DFT results

With DFT-r2SCAN, we obtain for an excess electron self-trapped as a small polaron in Sc2S3 (No. 70) (remark: no self-trapped carrier was found) a trapping energy of 0.00 eV. With r2SCAN+rVV10, we obtain for a hole trapped by its own lattice distortion in Bi2Te3 (No. 12) (remark: no self-trapped carrier was found) a trapping energy of 0.00 eV.